Computed values

water-solvated [CrO2(C6H7O7)(OH)] complex, tetrahedral, singlet, ligand bound by 1 alcohol O, protonated at carboxyl O ×3; ligand, in any protonation state: citrate
functional: B3LYP-D4/C-PCM with 12 explicit outer waters
mean bond length from Cr to the ligand's alcohol O: 1.747 Å
mean bond length from Cr to oxo: 1.570 Å
mean bond length from Cr to hydroxide: 1.715 Å
number of hydrogen bonds donated to the outer waters: 3
number of hydrogen bonds accepted from the outer waters: 4